Formula	Case	Functional	Remark	Result
(101)-oriented α-cristobalite SiO2 with a single-silanol surface concentration of 4.9 × 10¹⁴ cm⁻²	Co atom (in CHCoO2; bonded to 2 O and C, and to 2 O of the surface) of the adsorbed product of the step O-Co(C5H5)* + HCOOH → O-Co(O2CH)* + CpH (earlier: CoCp2 binds at O-H and loses Cp as CpH), surface coverage 0.61 nm⁻²	HSE06 ΔSCF on r2SCAN+rVV10 geometries	its lab check passed, but had no case like this; its calibration, in a metal, may not carry over; the product may have lower forms; less sure, as electrons probably drifted into a level that the hole pulls down; about the mean of a spin-split line; functionals disagree widely; less sure for a transition metal in a compound	Co 2p3/2 core-level binding energy (CLBE, from the surface's pre-adsorption vacuum level, aligned to one measured peak) 789.00 eV
uncovered (0001) face of cobalt	surface Co atom (bonded to 9 Co, and to Si of the adsorbate; level with the adsorbate-free surface's top heavy atom; one of 3 alike) beside the adsorbed product of the step SiHMe3 → SiMe3* + H*, surface coverage 1.19 nm⁻²	PBEsol ΔSCF on r2SCAN+rVV10 geometries	its lab check passed, but had no case like this; its calibration, in a metal, may not carry over; the product may have lower forms; about the mean of a spin-split line	Co 2p3/2 core-level binding energy (CLBE, Fermi-level reference, aligned to one measured peak) 778.22 eV
bare CoSi2(111), ending in a Si-Co-Si trilayer	surface Co atom (bonded to 6 Si, and to O and W of the adsorbate; 0.5 Å below the adsorbate-free surface's top heavy atom) beside reacted WOCl4 (split into Cl2OW (on Co and Si), Cl (on Si) and Cl (on Co and Si)), coverage 0.91 per nm²	RPBE ΔSCF on r2SCAN+rVV10 geometries	its lab check passed, but had no case like this; its calibration, in a metal, may not carry over; other products may be lower	Co 2p3/2 core-level binding energy (CLBE, Fermi-level reference, aligned to one measured peak) 778.38 eV
clean Ge(100)-p(2×2) with buckled dimers	Co atom (bonded to 5 C and Co, and to Ge of the surface) of intact adsorbed dicobalt hexacarbonyl tert-butylacetylene, surface coverage 0.78 nm⁻²	PBEsol ΔSCF on r2SCAN+rVV10 geometries	its lab check passed, but had no case like this; partly dissociated, with a bond stretched by over 18%; its calibration, in a metal, may not carry over; less sure for a transition metal in a compound	Co 2p3/2 core-level binding energy (CLBE, from the surface's pre-adsorption vacuum level, aligned to one measured peak) 784.94 eV
dimerized Si(100) (2×1) fully covered by OH/H pairs, one per dimer, with the OH groups in line along one side of the row	Co atom (in C3HCoNO4; bonded to 3 C and N, and to Si of the surface) of reacted Co(CO)3(NO) (turned into C3HCoNO4 (with H from the slab, on Si)), surface coverage 0.85 nm⁻²	r2SCAN ΔSCF on r2SCAN+rVV10 geometries	its lab check passed, but had no case like this; the surface is metastable, as it has a lower form; its calibration, in a metal, may not carry over; other products may be lower; less sure for a transition metal in a compound	Co 2p3/2 core-level binding energy (CLBE, from the surface's pre-adsorption vacuum level, aligned to one measured peak) 784.73 eV